Simulation summary

DFT (r2SCAN) run on Si [Fd-3m], ordered alloy with C on 1 of 32 Si sites, neutral Si31C cell of symmetry I-43m, in shear on (111) along [11-2], other stresses relaxed finished: ε_⊥ (normal to the slip plane) at shear strain γ = 21% = 0.0 %, ε_⊥ (normal to the slip plane) at shear strain γ = 24.5% = -0.1 %, ε_⊥ (normal to the slip plane) at shear strain γ = 28% = -0.3 %, ε_⊥ (normal to the slip plane) at shear strain γ = 31.5% = -0.7 %, ε_⊥ (normal to the slip plane) at shear strain γ = 35% = -1.0 %, ε_⊥ (normal to the slip plane) at shear strain γ = 38.5% = -1.4 %
DFT (r2SCAN) run on aluminium nitride [P6₃mc, hexagonal], ordered alloy with B substituting for 1 of 6 Al atoms, hexagonal wurtzite, P31m-symmetric Al₅BN₆ cell with no net charge, shear deformation in the (101̄0)[1̄21̄0] system, otherwise stress-free finished: ε_⊥ (normal to the slip plane) at shear strain γ = 1.4% = 0.0 %, ε_⊥ (normal to the slip plane) at shear strain γ = 3.5% = 0.1 %, ε_⊥ (normal to the slip plane) at shear strain γ = 7% = 0.5 %, ε_⊥ (normal to the slip plane) at shear strain γ = 10.5% = 1.0 %, ε_⊥ (normal to the slip plane) at shear strain γ = 14% = 1.6 %, ε_⊥ (normal to the slip plane) at shear strain γ = 17.5% = 2.4 %